Calculated properties

model 2 of the SiO2/Si(001) interface, Si dangling bond (backed by three Si, a model of the Pb1 centre) with added H near the interface, 1.1 Å into the Si from interface 2 by HSE06 hybrid DFT (remark: one site in one model; a lower structure may be missing; this method missed its lab check) -> passivation energy relative to H2 molecules (negative if exothermic) with the Fermi level at Si midgap -1.04 eV
Al on Ga's site with added H near the interface of amorphous SiO2 on β-Ga2O3(-201), 2.5 Å into the β-Ga2O3 from interface 1 by HSE06 hybrid DFT (remark: one site in one model; not checked against measurements) -> passivation reaction energy (negative if exothermic) exchanging atoms with H2 molecules (Fermi level at mid-gap of β-Ga2O3) -1.21 eV
a Si vacancy with added 4 H near the interface of SiO2 on Si0.75Ge0.25(001) strained to Si, 3.5 Å into the Si0.75Ge0.25 from interface 1 by HISS (remark: one site in one model; a nearby site is lower; a lower state of another sort isn't counted; includes a wider rearrangement of the stack; not checked against measurements) -> E_pass (vs. H2 molecules, EF at Si0.75Ge0.25 midgap, exothermic if negative) -3.50 eV
Fe on Ga's site with added H near the interface of Al2O3 on GaN(0001), 3.4 Å into the GaN from interface 1, the Ga face, (0001), of GaN against Al2O3 by r2SCAN meta-GGA (remark: one site in one model; not checked against measurements) -> E_pass (vs. H2 molecules, EF at GaN midgap, exothermic if negative) 0.61 eV
B on C's site with added H near the interface of SiO2 on the polar faces of 4H-SiC, 1.3 Å into the 4H-SiC from interface 1, the Si face, (0001), of 4H-SiC against SiO2 by HISS (remark: one site in one model; its depth differs with its charge; not checked against measurements) -> ΔE_rxn of passivation by atom exchange with molecular H2 (< 0 if exothermic, mid-gap Fermi level in 4H-SiC) -0.21 eV
complex of hydrogen with silicon-site phosphorus close to where Si3N4 meets (001)-oriented Si, 1.2 Å into the Si from interface 1 by HSE06 hybrid DFT (remark: one site in one model; not checked against measurements) -> passivation energy relative to H2 molecules (negative if exothermic) with the Fermi level at Si midgap 0.10 eV
an O vacancy with added H near the interface of amorphous HfO2 on amorphous Al2O3, 1.9 Å into the amorphous HfO2 from interface 1 by HSE06 hybrid DFT (remark: one site in one model; the defect moves or rebonds away from this site; a lower structure may be missing; the passivant doesn't stay bonded at the defect; a nearby site is lower; a lower state of another sort isn't counted; includes a wider rearrangement of the stack; not checked against measurements) -> passivation reaction energy referenced to H2 molecules, with the Fermi level at mid-gap of amorphous HfO2 (negative = exothermic) 1.13 eV
C on O's site with added H near the interface of amorphous SiO2 on amorphous InGaZnO4, 1.2 Å into the amorphous SiO2 from interface 1 by HISS (remark: one site in one model; includes a wider rearrangement of the stack; an unsure charge correction; the passivant doesn't stay bonded at the defect; not checked against measurements) -> passivation reaction energy referenced to H2 molecules, with the Fermi level at mid-gap of amorphous InGaZnO4 (negative = exothermic) -1.44 eV
an O vacancy with added 2 H near the interface of monoclinic HfO2(001) on amorphous SiO2, 0.2 Å into the monoclinic HfO2 from interface 1 by HSE06 hybrid DFT (remark: one site in one model; the defect moves or rebonds away from this site; the passivant doesn't stay bonded at the defect; not checked against measurements) -> passivation reaction energy (negative if exothermic) exchanging atoms with H2 molecules (Fermi level at mid-gap of monoclinic HfO2) 0.19 eV
V_O + H near the Si4O5N2/Si(001) interface, 0.6 Å into the Si from interface 2 by HSE06 hybrid DFT (remark: one site in one model; a nearby site is lower; a lower state of another sort isn't counted; not checked against measurements) -> passivation energy relative to H2 molecules (negative if exothermic) with the Fermi level at Si midgap 0.48 eV
HfO2/SiO2/Si(110), Si dangling bond (backed by three Si, a centre of the Pb family) with added H near the interface, 0.6 Å into the Si from interface 4, the lower (110) face of Si against SiO2 by HISS (remark: one site in one model; a lower structure may be missing; the same calculation in HSE06 missed its lab check) -> passivation energy relative to H2 molecules (negative if exothermic) with the Fermi level at Si midgap -1.22 eV
Sn on Ga's site with added H near the interface of amorphous HfO2 on amorphous InGaZnO4, 2.4 Å into the amorphous InGaZnO4 from interface 2 by r2SCAN meta-GGA (remark: one site in one model; not checked against measurements) -> passivation reaction energy referenced to H2 molecules, with the Fermi level at mid-gap of amorphous InGaZnO4 (negative = exothermic) -1.44 eV
an N vacancy with added 2 H near the interface of Si3N4 on the polar faces of GaN, 6.0 Å into the GaN from interface 2, the N face, (000-1), of GaN against Si3N4 by HISS (remark: one site in one model; its depth differs with its charge; not checked against measurements) -> E_pass (vs. H2 molecules, EF at GaN midgap, exothermic if negative) -0.01 eV
a Ga vacancy with added 3 H near the interface of amorphous Al2O3 on β-Ga2O3(-201), 2.3 Å into the β-Ga2O3 from interface 1 by r2SCAN meta-GGA (remark: one site in one model; not checked against measurements) -> passivation reaction energy (negative if exothermic) exchanging atoms with H2 molecules (Fermi level at mid-gap of β-Ga2O3) -7.17 eV
missing nitrogen atom with 2 added hydrogen atoms near the interface of Si3N4 with the polar faces of Al0.25Ga0.75N, 1.4 Å into the Al0.25Ga0.75N from interface 1, the metal face, (0001), of Al0.25Ga0.75N against Si3N4 by HSE06 hybrid DFT (remark: one site in one model; the passivant doesn't stay bonded at the defect; its depth differs with its charge; not checked against measurements) -> E_pass (vs. H2 molecules, EF at Al0.25Ga0.75N midgap, exothermic if negative) -0.34 eV